First-principles data

Within PBEsol, Ta_Si at the Σ11 (113)[11̄0] symmetric tilt grain boundary in CaF2-type NiSi₂ (area per solute atom of 0.72 nm²) (remark: not checked against measurements; the cut leaves faces that lie above the crystal's plain ones) is found to have a Rice-Wang embrittlement energy per solute atom, signed negative for embrittlers and positive for cohesion enhancers, solute not redistributed after cleavage of 2.29 eV.

W substituted at Al sites of the Al₃Sc(111)/wurtzite AlN(0001̄) coincidence interface, N-terminated on the AlN side (1.16 nm² of interface per solute atom, surface cell ratio 4:13, relative rotation 13.9°, residual AlN strain 3.2% / 3.2%) was studied in r2SCAN (remark: this method missed its lab check; an idealized interface, with no sites tried inside the AlN; the conductor would break within itself first; the fracture surfaces are metastable), where its Rice-Wang change in work of separation per solute atom, solute on the Al₃Sc fracture surface (negative if embrittling) equals 0.81 eV and its areal change in work of separation caused by the solute (negative if embrittling), solute on the Al₃Sc fracture surface equals 0.11 J m⁻².

Ag-segregated Ru(0001)/α-quartz SiO₂(0001) coincidence interface, O-terminated (0.82 nm² of interface per solute atom, surface cell ratio 13:4, relative rotation 13.9°, residual SiO₂ strain -0.9% / -0.9%) was studied in PBEsol (remark: the same calculation in r2SCAN missed its lab check; an idealized interface, with no sites tried inside the SiO2; the fracture surfaces are metastable; the bare oxygen-rich face may have a lower form), where its solute-induced change in the work of separation per solute atom in the Rice-Wang model, solute on the Ru side after fracture (negative = embrittling) equals -0.25 eV.

Within RPBE, Ge at the coincidence interface of Rh(111) with O-terminated α-quartz SiO2(0001) (one solute atom per 0.81 nm², matched at 13:4 surface cells, rotated by 13.9°, SiO2 strained by -1.5% and -1.5%) (remark: the same calculation in r2SCAN missed its lab check; an idealized interface, with no sites tried inside the SiO2; may depend strongly on the coverage; the fracture surfaces are metastable; the bare oxygen-rich face may have a lower form) is found to have a solute-induced change in the work of separation per solute atom in the Rice-Wang model, solute on the Rh side after fracture (negative = embrittling) of -0.60 eV.

Within RPBE, interstitial N at the metastable form of the coincidence interface of RuAl(110) with O-terminated α-quartz SiO2(0001) (1.26 nm² of interface per solute atom, surface cell ratio 10:6, relative rotation 0°, residual SiO₂ strain 1.1% / -1%) (remark: the same calculation in r2SCAN missed its lab check; an idealized interface, with no sites tried inside the SiO2; the partner has distorted; the clean interface may be only metastable; the host has moments that may be an artifact; the interface was relaxed in a higher electronic state; the conductor would break within itself first; the fracture surfaces are metastable; the bare oxygen-rich face may have a lower form) is found to have a Rice-Wang change in work of separation per solute atom, solute on the RuAl fracture surface (negative if embrittling) of -0.25 eV.

interstitial B in the coincidence interface of NiSi₂(111), terminated by Si, with TiN(111), terminated by N (0.88 nm² of interface per solute atom, surface cell ratio 7:12, relative rotation 10.9°, residual TiN strain -2.8% / -2.8%) was studied in r2SCAN (remark: this method missed its lab check; an idealized interface, with no sites tried inside the TiN; the conductor would break within itself first; the fracture surfaces are metastable), where its Rice-Wang change in work of separation per solute atom, solute on the NiSi₂ fracture surface (negative if embrittling) equals 0.59 eV and its areal change in work of separation caused by the solute (negative if embrittling), solute on the NiSi₂ fracture surface equals 0.11 J m⁻².

Pd impurity at the Sigma 11 (332) symmetric tilt boundary about [11̄0] in fcc Cu (area per solute atom of 1.20 nm²) was studied in PBEsol (remark: only its sign in r2SCAN was checked against measurements), where its Rice-Wang embrittlement energy per solute atom, signed negative for embrittlers and positive for cohesion enhancers, solute not redistributed after cleavage equals 0.15 eV.

Within RPBE, substitutional Ni on W sites at the (114)[11̄0] symmetric tilt grain boundary of C11b-WSi₂ (area per solute atom of 0.82 nm²) (remark: not checked against measurements) is found to have a Δ(2γ_int) per solute atom in the Rice-Wang model, solute at its most stable site on either fracture surface (negative = embrittling) of -0.61 eV.

Within r2SCAN, Ag at the Ir/SiO₂ coincidence phase boundary, (111) plane of Ir against the O-terminated (0001) plane of α-quartz SiO₂ (0.83 nm² of interface per solute atom, surface cell ratio 13:4, relative rotation 13.9°, residual SiO₂ strain -0.4% / -0.4%) (remark: this method missed its lab check; an idealized interface, with no sites tried inside the SiO2; the partner has distorted; the fracture surfaces are metastable; the bare oxygen-rich face may have a lower form) is found to have a solute-induced change in the work of separation per solute atom in the Rice-Wang model, solute on the Ir side after fracture (negative = embrittling) of 0.29 eV and a ΔW_sep (solute on the Ir fracture surface) of 0.06 J m⁻².

Within PBEsol, C substituting for Si at the coincidence interface of tetragonal WSi2(110) with Ta-terminated WC-type TaN(0001) (one solute atom per 0.71 nm², matched at 4:9 surface cells, rotated by 0.2°, TaN strained by 3.1% and 2.3%) (remark: the same calculation in r2SCAN missed its lab check; an idealized interface, with no sites tried inside the TaN; the conductor would break within itself first) is found to have a Rice-Wang change in work of separation per solute atom, solute on the WSi₂ fracture surface (negative if embrittling) of 0.77 eV.

Within PBEsol, Au at the Cu/SiO₂ coincidence phase boundary, (111) plane of Cu against the O-terminated (0001) plane of α-quartz SiO₂ (0.66 nm² of interface per solute atom, surface cell ratio 4:1, relative rotation 0°, residual SiO₂ strain 2.8% / 2.8%) (remark: the same calculation in r2SCAN missed its lab check; an idealized interface, with no sites tried inside the SiO2; the conductor would break within itself first; the bare oxygen-rich face may have a lower form) is found to have a solute-induced change in the work of separation per solute atom in the Rice-Wang model, solute on the Cu side after fracture (negative = embrittling) of -0.37 eV.

Within RPBE, Ru at the coincidence interface of Mo(110) with Ta-terminated WC-type TaN(0001) (one solute atom per 1.05 nm², matched at 15:14 surface cells, rotated by 0.4°, TaN strained by 1.4% and -0.7%) (remark: the same calculation in r2SCAN missed its lab check; an idealized interface, with no sites tried inside the TaN) is found to have a Rice-Wang change in work of separation per solute atom, solute on the TaN fracture surface (negative if embrittling) of -0.51 eV.

the Zn_Ni substitutional defect at the (011) twin boundary in MnP-type NiSi (area per solute atom of 0.66 nm²) was studied in PBEsol (remark: not checked against measurements), where its Δ(2γ_int) per solute atom in the Rice-Wang model, solute at its most stable site on either fracture surface (negative = embrittling) equals -0.75 eV.

Within RPBE, Cr segregated to the coincidence interface between Mo(001) and TiN(001) (0.79 nm² of interface per solute atom, surface cell ratio 8:9, relative rotation 45°, residual TiN strain -0.7% / -0.7%) (remark: the same calculation in r2SCAN missed its lab check; an idealized interface, with no sites tried inside the TiN) is found to have a solute-induced change in the work of separation per solute atom in the Rice-Wang model, solute on the Mo side after fracture (negative = embrittling) of 0.38 eV.

Within PBEsol, Sb substituting for Si at the coincidence interface of tetragonal MoSi₂(110) with TiN(001) (1.06 nm² of interface per solute atom, surface cell ratio 6:12, relative rotation 1.7°, residual TiN strain 2.7% / -3.8%) (remark: the same calculation in r2SCAN missed its lab check; an idealized interface, with no sites tried inside the TiN) is found to have a Rice-Wang change in work of separation per solute atom, solute on the TiN fracture surface (negative if embrittling) of 0.74 eV.

Within PBEsol, Cu-substituted Si site at the coincidence heterointerface of Si-terminated CoSi₂(111) with body-centered cubic Ta(110) (one solute per 1.22 nm² of interface, lattice-matched at 5:8 surface cells with a 24.7° twist, mismatch strain of 0.5% and -1.5% taken up by Ta) (remark: the same calculation in r2SCAN missed its lab check; an idealized interface, with no sites tried inside the Ta; the conductor would break within itself first) is found to have a Rice-Wang change in work of separation per solute atom, solute on the CoSi₂ fracture surface (negative if embrittling) of 0.41 eV.

Within PBEsol, tungsten substituted for silicon at the coincidence interface between silicon-terminated CoSi₂(111) and ruthenium (0001) (one solute per 0.86 nm² of interface, lattice-matched at 7:13 surface cells with a 5.2° twist, mismatch strain of 2% and 2% taken up by Ru) (remark: the same calculation in r2SCAN missed its lab check; an idealized interface, with no sites tried inside the Ru; the conductor would break within itself first) is found to have a solute-induced change in the work of separation per solute atom in the Rice-Wang model, solute on the Ru side after fracture (negative = embrittling) of 2.73 eV.

P at the coherent Cu(111)/bilayer h-BN interface (0.66 nm² of interface per solute atom, surface cell ratio 1:1, relative rotation 0°, residual BN strain 0.7% / 0.7%) was studied in RPBE+D4 (remark: the same calculation in r2SCAN missed its lab check; an idealized interface, with no sites tried inside the BN; includes a transfer of charge that parted faces wouldn't have), where its Rice-Wang change in work of separation per solute atom, solute on the BN fracture surface (negative if embrittling) equals 4.96 eV.

tantalum impurity at the CSL Σ5 (310)[001] symmetric tilt boundary in fcc iridium (area per solute atom of 0.94 nm²) was studied in PBEsol (remark: only its sign in r2SCAN was checked against measurements), where its Δ(2γ_int) per solute atom in the Rice-Wang model, solute at its most stable site on either fracture surface (negative = embrittling) equals 0.04 eV.

F at the coincidence interface between Ru(0001) and β-Si₃N₄(0001) (1.58 nm² of interface per solute atom, surface cell ratio 25:3, relative rotation 30°, residual Si₃N₄ strain 2.6% / 2.6%) was studied in r2SCAN (remark: this method missed its lab check; an idealized interface, with no sites tried inside the Si3N4; the fracture surfaces are metastable), where its solute-induced change in the work of separation per solute atom in the Rice-Wang model, solute on the Ru side after fracture (negative = embrittling) equals -0.75 eV and its ΔW_sep (solute on the Ru fracture surface) equals -0.08 J m⁻².

Within PBEsol, Nb solute atom at a CSL interface of Mo(110) and Ti(0001) (one solute per 1.05 nm² of interface, lattice-matched at 15:14 surface cells with a 0.4° twist, mismatch strain of 1.4% and -0.6% taken up by Ti) (remark: the same calculation in r2SCAN missed its lab check; an idealized interface, with no sites tried inside the Ti; the partner has distorted; may depend strongly on the coverage) is found to have a solute-induced change in the work of separation per solute atom in the Rice-Wang model, solute on the Mo side after fracture (negative = embrittling) of 0.17 eV.

Ru_Si at the coincidence-site interface between C54 TiSi₂(001) and bcc-Ta(110) (1.18 nm² of interface per impurity atom, 6:15 surface cell coincidence, in-plane misorientation 10.7°, Ta slab strained by 1.6% and 0.2%, a axis shortest and c axis longest) was studied in PBEsol (remark: the same calculation in r2SCAN missed its lab check; an idealized interface, with no sites tried inside the Ta; the conductor would break within itself first), where its solute-induced change in the work of separation per solute atom in the Rice-Wang model, solute on the Ta side after fracture (negative = embrittling) equals 1.51 eV.

Within RPBE, Pt segregated at the Σ3 (112)[11̄0] symmetric tilt grain boundary in fcc Rh (area per solute atom of 0.71 nm²) (remark: only its sign in r2SCAN was checked against measurements) is found to have a Rice-Wang embrittlement energy per solute atom, signed negative for embrittlers and positive for cohesion enhancers, solute not redistributed after cleavage of -0.16 eV.

Within PBEsol, NiAl (CsCl prototype), Σ5 (210)[001] symmetric tilt GB, Cu on Al site (area per solute atom of 0.73 nm²) (remark: not checked against measurements) is found to have a Δ(2γ_int) per solute atom in the Rice-Wang model, solute at its most stable site on either fracture surface (negative = embrittling) of -0.19 eV.

Within r2SCAN, C substituting for Si at the coincidence interface of tetragonal WSi2(110) with N-terminated TiN(111) (one solute atom per 0.71 nm², matched at 4:9 surface cells, rotated by 0.2°, TiN strained by 1.2% and 0.4%) (remark: this method missed its lab check; an idealized interface, with no sites tried inside the TiN; the fracture surfaces are metastable) is found to have a Rice-Wang change in work of separation per solute atom, solute on the TiN fracture surface (negative if embrittling) of 1.07 eV and an areal change in work of separation caused by the solute (negative if embrittling), solute on the TiN fracture surface of 0.24 J m⁻².

Pd at the (112̄1)[11̄00] symmetric tilt grain boundary of hcp Ru (area per solute atom of 0.84 nm²) was studied in RPBE (remark: only its sign in r2SCAN was checked against measurements), where its Δ(2γ_int) per solute atom in the Rice-Wang model, solute at its most stable site on either fracture surface (negative = embrittling) equals -1.15 eV.

Within RPBE, Ru dopant at the coincident-lattice interphase boundary between Rh(111) and body-centred cubic Ta(110) (one solute per 0.75 nm² of interface, lattice-matched at 6:5 surface cells with a 19.5° twist, mismatch strain of -0.4% and -2.4% taken up by Ta) (remark: the same calculation in r2SCAN missed its lab check; an idealized interface, with no sites tried inside the Ta; the conductor would break within itself first) is found to have a solute-induced change in the work of separation per solute atom in the Rice-Wang model, solute on the Rh side after fracture (negative = embrittling) of -0.16 eV.

Within RPBE, Co substituting for Al at the coincidence interface of IrAl(110) with O-terminated α-quartz SiO2(0001) (one solute atom per 1.27 nm², matched at 10:6 surface cells, rotated by 0°, SiO2 strained by 1.4% and -0.6%) (remark: the same calculation in r2SCAN missed its lab check; an idealized interface, with no sites tried inside the SiO2; the partner has distorted; the conductor would break within itself first; the fracture surfaces are metastable; the bare oxygen-rich face may have a lower form) is found to have a Rice-Wang change in work of separation per solute atom, solute on the IrAl fracture surface (negative if embrittling) of -0.54 eV.

Within r2SCAN, Zn segregated to the coincidence interface between Cu(111) and Al-terminated wurtzite AlN(0001) (0.72 nm² of interface per solute atom, surface cell ratio 13:9, relative rotation 13.9°, residual AlN strain -2.2% / -2.2%) (remark: this method missed its lab check; an idealized interface, with no sites tried inside the AlN; the conductor would break within itself first) is found to have a solute-induced change in the work of separation per solute atom in the Rice-Wang model, solute on the Cu side after fracture (negative = embrittling) of -0.23 eV and a ΔW_sep (solute on the Cu fracture surface) of -0.05 J m⁻².

Within r2SCAN, Zr at the Rh(111)/TaN(0001) coincidence interface with Ta-terminated WC-type TaN (1.00 nm² of interface per solute atom, surface cell ratio 16:13, relative rotation 13.9°, residual TaN strain 1.5% / 1.5%) (remark: this method missed its lab check; an idealized interface, with no sites tried inside the TaN; the host has moments that may be an artifact; the conductor would break within itself first) is found to have a Rice-Wang change in work of separation per solute atom, solute on the TaN fracture surface (negative if embrittling) of 1.91 eV and an areal change in work of separation caused by the solute (negative if embrittling), solute on the TaN fracture surface of 0.31 J m⁻².

Sn dopant at the coincident-lattice interphase boundary between Ru(0001) and body-centred cubic Ta(110) (one solute per 0.76 nm² of interface, lattice-matched at 6:5 surface cells with a 19.5° twist, mismatch strain of 0.2% and -1.8% taken up by Ta) was studied in r2SCAN (remark: this method missed its lab check; an idealized interface, with no sites tried inside the Ta; the conductor would break within itself first), where its solute-induced change in the work of separation per solute atom in the Rice-Wang model, solute on the Ta side after fracture (negative = embrittling) equals -1.17 eV and its ΔW_sep (solute on the Ta fracture surface) equals -0.25 J m⁻².

Cl substituting for Si at the coincidence interface of B20 CoSi(001) with TiN(001) (one solute atom per 0.77 nm², matched at 4:9 surface cells, rotated by 0°, TiN strained by -2.4% and -2.4%) was studied in PBEsol (remark: the same calculation in r2SCAN missed its lab check; an idealized interface, with no sites tried inside the TiN; the interface was relaxed in a higher electronic state), where its Rice-Wang change in work of separation per solute atom, solute on the TiN fracture surface (negative if embrittling) equals -1.09 eV.